Simulation summary

At the GFN1-xTB (tight binding) level, Ga₂Al₂NP₃ in P3m1, #156 shows a lowest q = 0 optical phonon frequency ν_opt (minus sign if imaginary) of 61.44 1/cm.